compound; case; functional; remark; surface excess energy per unit area relative to the parent crystal and gaseous H2O at 0 K, averaged over both sides [J/m²]; E − E_ref (ref.: bulk monoclinic P21/c with isolated H2O at 0 K) [meV per cation]; ΔE above the lowest-energy configuration found for the same film [meV per cation]
slab model of the orthorhombic Pca21 ZrO2 (011) surface (free-standing, 8 cation layers); polar c axis, coverage of 1 H2O per 38 Å² on each face; r2SCAN+rVV10; "not checked against measurements; includes the effect of the field from its faces' net charge; it may have no barrier to the lower form; only metastable"; 1.110; 362.5; 40